Task: estimate the DD-r2SCAN result for an As vacancy (V_As) in zincblende gallium arsenide in F-43m (M_tot = 1 μ_B at q = 0, M_tot = 0 μ_B at q = -1) (remark: one charge is never the lowest (negative U); one vibration describes it poorly; such barriers missed their lab check, and real ones can be far lower).
Answer: classical activation energy for electron capture at charge 0, from the CC diagram 0.01 eV

Q: What does r2SCAN give for interstitial Ti (Ti_i) in β-silicon nitride (M_tot = 3 μ_B at q = +1, M_tot = 2 μ_B at q = 0) (remark: one charge is never the lowest (negative U); the carrier changes its orbital on the way; from an extrapolated curve; such barriers missed their lab check, and real ones can be far lower)?
A: The classical activation energy for electron capture at charge +1, from the CC diagram is 0.02 eV.

Q: What does HISS give for interstitial Ir (Ir_i) in monoclinic hafnia (M_tot = 2 μ_B at q = +5, M_tot = 1 μ_B at q = +4) (remark: an unsure charge correction; the host also self-traps holes; such barriers missed their lab check, and real ones can be far lower)?
A: The classical thermal barrier for hole capture from the 1D configuration-coordinate model, starting charge state +4 is 0.12 eV and the hole capture barrier from Marcus theory (initial charge state +4) is 0.12 eV.

Q: What does HSE06 give for interstitial B (B_i) in 4H-silicon carbide (M_tot = 1 μ_B at q = +2, M_tot = 0 μ_B at q = +1) (remark: such barriers missed their lab check, and real ones can be far lower)?
A: The classical thermal barrier for hole capture from the 1D configuration-coordinate model, starting charge state +1 is 0.34 eV and the hole capture barrier from Marcus theory (initial charge state +1) is 0.43 eV.

Q: What does HISS give for an O vacancy paired with an Al substitutional on Zn (V_O–Al_Zn) in IGZO (InGaZnO4) in P2/m (cation-ordered structure, O site coordinated by 2 Ga + 2 Zn, average distance 2.03 Å, total magnetic moment 1 μB for q = +2 and 0 μB for q = +1, metastable configuration for q = +2) (remark: one charge is never the lowest (negative U); the pair isn't bound at some charges; such barriers missed their lab check, and real ones can be far lower)?
A: The classical activation energy for electron capture at charge +2, from the CC diagram is 0.06 eV, the Marcus barrier for electron capture in charge state +2 is 0.03 eV, the classical thermal barrier for hole capture from the 1D configuration-coordinate model, starting charge state +1 is 0.13 eV and the hole capture barrier from Marcus theory (initial charge state +1) is 0.14 eV.

Task: estimate the HSE06 result for an Au substitutional on Ga (Au_Ga) in wurtzite gallium nitride in P63mc (M_tot = 1 μ_B at q = -1, M_tot = 0 μ_B at q = -2) (remark: such barriers missed their lab check, and real ones can be far lower).
Answer: classical activation energy for electron capture at charge -1, from the CC diagram 0.13 eV, Marcus barrier for electron capture in charge state -1 0.13 eV and hole capture barrier from Marcus theory (initial charge state -2) 1.47 eV

Q: What does r2SCAN give for a silicon–oxygen divacancy (V_Si–V_O) in low quartz (silica) (M_tot = 1 μ_B at q = +1, M_tot = 0 μ_B at q = 0) (remark: one charge is never the lowest (negative U); from an extrapolated curve; such barriers missed their lab check, and real ones can be far lower)?
A: The classical thermal barrier for hole capture from the 1D configuration-coordinate model, starting charge state 0 is 0.16 eV and the hole capture barrier from Marcus theory (initial charge state 0) is 0.21 eV.

Task: estimate the HISS result for Fe on Al's site in alpha-Al2O3 in R-3c (net spin 3 μB at charge +2 and 2 μB at charge +1) (remark: such barriers missed their lab check, and real ones can be far lower).
Answer: classical thermal barrier for hole capture from the 1D configuration-coordinate model, starting charge state +1 0.02 eV and hole capture barrier from Marcus theory (initial charge state +1) 0.02 eV

Task: estimate the DD-r2SCAN result for a Ni substitutional (Ni_Ge) in diamond-cubic germanium (M_tot = 1 μ_B at q = -1, M_tot = 2 μ_B at q = -2) (remark: the spin is unsure; from an extrapolated curve; such barriers missed their lab check, and real ones can be far lower).
Answer: classical thermal barrier for hole capture from the 1D configuration-coordinate model, starting charge state -2 0.61 eV

Task: estimate the HSE06 result for a Mo substitutional on In (Mo_In) in bixbyite indium(III) oxide (6-coordinate In site, mean In–O bond length 2.19 Å, spin-only moments 1 μB (charge +2) and 2 μB (charge +1), charge +2 in a higher-lying local minimum) (remark: such barriers missed their lab check, and real ones can be far lower).
Answer: classical activation energy for electron capture at charge +2, from the CC diagram 0.05 eV and Marcus barrier for electron capture in charge state +2 0.05 eV

Task: estimate the HISS result for an Al vacancy paired with a Be substitutional on Al (V_Al–Be_Al) in wurtzite aluminum nitride (total spin moment of 1 μB in the +1 charge state and 0 μB in the 0 charge state, with a metastable structure in the +1 charge state) (remark: the same atoms are lower as another defect; may be a broken-symmetry spin state; the spin is unsure; such barriers missed their lab check, and real ones can be far lower).
Answer: classical thermal barrier for hole capture from the 1D configuration-coordinate model, starting charge state 0 0.02 eV and hole capture barrier from Marcus theory (initial charge state 0) 0.01 eV

Q: What does HISS give for a Hg substitutional on Zr (Hg_Zr) in m-zirconium dioxide (total spin moment of 1 μB in the +1 charge state and 0 μB in the 0 charge state, with a metastable structure in the +1 charge state) (remark: the host also self-traps holes; such barriers missed their lab check, and real ones can be far lower)?
A: The classical thermal barrier for hole capture from the 1D configuration-coordinate model, starting charge state 0 is 0.04 eV and the hole capture barrier from Marcus theory (initial charge state 0) is 0.02 eV.